Calculations on manganese aluminum germanide (MnAlGe) (Pnma) (constrained to the MnAlSi lattice) with r²SCAN (remark: without LO-TO splitting) yield a highest optical phonon frequency at Γ of 503 1/cm. Calculations on Al$_{5}$Nb (Amm2) with HSE03 (remark: without LO-TO splitting) yield a highest optical phonon frequency at Γ of 326 1/cm. Calculations on CdMgSSe (P-4m2) with PET-OMAD-S (machine-learned potential) (remark: without LO-TO splitting) yield a highest optical phonon frequency at Γ of 345 1/cm. With vdW-DF-cx, we obtain for AlGaAu$_{2}$Se$_{4}$ (I$\bar{4}$2m) (remark: without LO-TO splitting) a highest optical phonon frequency at Γ of 355 1/cm. With PET-OMAD-S (machine-learned potential), we obtain for HfZrTiN3 (P-3m1) (remark: without LO-TO splitting) a highest optical phonon frequency at Γ of 567 1/cm. Calculations on Lu3YO (Pm-3m) (at 0.5 GPa) with HSE06 (remark: without LO-TO splitting) yield a highest optical phonon frequency at Γ of 213 1/cm. With r²SCAN, we obtain for Fe$_{2}$Mn$_{3}$ (P4/mmm) (remark: doubtful: it relaxed to a cell whose proportions differ from the given one's by over 8%; without LO-TO splitting) a highest optical phonon frequency at Γ of 273 1/cm. Calculations on 1T-stannic selenide with rVV10 (remark: without LO-TO splitting) yield a highest optical phonon frequency at Γ of 221 1/cm. With r²SCAN, we obtain for Sn5S2Se2Te (R3m) (remark: without LO-TO splitting) a highest optical phonon frequency at Γ of 219 1/cm. Calculations on Zn$_{2}$BeCaS$_{4}$ (P3m1) with PET-OMat-S (machine-learned potential) (remark: without LO-TO splitting) yield a highest optical phonon frequency at Γ of 575 1/cm. Calculations on Mg3HgS4 (Cmmm) (+1.8% shear strain between [100] and [010]) with PBEsol (remark: without LO-TO splitting) yield a highest optical phonon frequency at Γ of 320 1/cm. With SevenNet-l3i5 (machine-learned potential), we obtain for elpasolite InNaCs$_{2}$F$_{6}$ (remark: without LO-TO splitting) a highest optical phonon frequency at Γ of 449 1/cm. Calculations on lead(II) metavanadate (PbV$_{2}$O$_{6}$) (C2/m) with PBEsol (remark: without LO-TO splitting) yield a highest optical phonon frequency at Γ of 964 1/cm. Calculations on ZrRb$_{2}$Cl$_{2}$Br$_{4}$ (C2/m) (under uniaxial strain of -2% in the [010] direction) with r²SCAN (remark: without LO-TO splitting) yield a highest optical phonon frequency at Γ of 301 1/cm. Calculations on Al$_{2}$NbW$_{5}$ (P$\bar{4}$m2) with PET-OMAD-S (machine-learned potential) (remark: without LO-TO splitting) yield a highest optical phonon frequency at Γ of 335 1/cm. Calculations on CuV$_{2}$S$_{4}$ (Imm2) (5 GPa) with r²SCAN (remark: without LO-TO splitting) yield a highest optical phonon frequency at Γ of 550 1/cm. With rev-vdW-DF2, we obtain for Nb$_{3}$Te$_{2}$ (I4/mmm) (+2% (001) biaxial strain) (remark: without LO-TO splitting) a highest optical phonon frequency at Γ of 257 1/cm. Calculations on Ta2CrMn (P4/mmm) with BEEF-vdW (remark: without LO-TO splitting) yield a highest optical phonon frequency at Γ of 300 1/cm. With PBEsol, we obtain for K2AuCuS2 (C2/m) (remark: without LO-TO splitting) a highest optical phonon frequency at Γ of 407 1/cm. Calculations on Co$_{3}$Si (P6$_{3}$/mmc) with r²SCAN (remark: without LO-TO splitting) yield a highest optical phonon frequency at Γ of 373 1/cm. Calculations on Mg3HgSe4 (P-43m) (+1.6% biaxial strain in the (111) plane) with PBEsol (remark: without LO-TO splitting) yield a highest optical phonon frequency at Γ of 289 1/cm. Calculations on Zn$_{2}$HgCdTe$_{4}$ (R3m) with PBEsol (remark: without LO-TO splitting) yield a highest optical phonon frequency at Γ of 184 1/cm. With HSE06, we obtain for In$_{2}$VTi$_{3}$ (P4/mmm) (10 GPa) (remark: without LO-TO splitting) a highest optical phonon frequency at Γ of 312 1/cm. Calculations on Ag$_{3}$Ca$_{2}$ (P$\bar{3}$m1) with PBEsol (remark: without LO-TO splitting) yield a highest optical phonon frequency at Γ of 190 1/cm. With r²SCAN, we obtain for MgZrIrIn (F-43m) (remark: without LO-TO splitting) a highest optical phonon frequency at Γ of 293 1/cm. With PBEsol, we obtain for Si$_{5}$C$_{3}$Ge$_{2}$ (I$\bar{4}$m2) (remark: without LO-TO splitting) a highest optical phonon frequency at Γ of 722 1/cm. With PET-OMat-S (machine-learned potential), we obtain for NbAsP (P4/nmm) (remark: without LO-TO splitting) a highest optical phonon frequency at Γ of 353 1/cm. With HSEsol, we obtain for BaCaZn2Si2 (P-3m1) (on the lattice of BaCaZn2Ge2) (remark: without LO-TO splitting) a highest optical phonon frequency at Γ of 286 1/cm. Calculations on Zn2Ge2P3Sb (C2) (-3.6% uniaxial strain along [010]) with r²SCAN (remark: without LO-TO splitting) yield a highest optical phonon frequency at Γ of 374 1/cm. Calculations on Al$_{3}$Cu$_{3}$NbTi (P4mm) with PBEsol (remark: without LO-TO splitting) yield a highest optical phonon frequency at Γ of 346 1/cm. With PET-MAD-S 1.6 (machine-learned potential), we obtain for ScCsGeBr$_{3}$Cl$_{3}$ (P1) (remark: without LO-TO splitting) a highest optical phonon frequency at Γ of 297 1/cm. With EAM (force field), we obtain for Pt3Au2 (P-3m1) (+3% biaxial strain in the (11-20) plane, other dimensions held) (remark: without LO-TO splitting) a highest optical phonon frequency at Γ of 114 1/cm.